First-principles data

Crystal & Space group & Case & Method & Ionization energy [eV] \\
\hline
MgZnSe2 & Pmn21 & (122) surface, ending in MgZnSe2 over MgZnSe2, from the bulk band edges & HSE06 & 6.47 \\